{"compound": "tetragonal Ca2Pt3CuAl4", "space_group": "No. 115", "system": "neutral Al antisite on the Pt site (4-fold site), 30-atom supercell", "method": "HSE06 hybrid DFT", "density of states within about 0.4 eV of the Fermi level [states/eV per atom]": 0.385}
{"compound": "tetragonal Ir4RhAl5", "space_group": "No. 123", "method": "GGA-PBEsol", "calculated band gap [eV]": 0.00}
{"compound": "alpha-WO3", "space_group": "No. 129", "system": "substitutional Au impurity at the W site, 1 of 8 replaced", "method": "GGA-PBEsol", "remark": "doubtful: two programs disagree under PBEsol", "substitution energy [eV]": 11.81}
{"compound": "MgGaAs", "space_group": "C2", "method": "r2SCAN+rVV10", "volume [Å³ per atom]": 22.2}